Simulation summary

[TPSS] (100) Cs2PtH4 surface (space group P4_2/mnm), 15.2-Å-thick slab: ionisation energy = 4.14 eV
[PBEsol] AcPtI, neutral Pt vacancy in a sheet, 24-atom cell: ionisation energy = 4.30 eV